First-principles data

Task: estimate the optB86b-vdW result for Cu3Sn [P63/mmc].
Answer: density of states within about 0.4 eV of the Fermi energy 0.264 states/eV per atom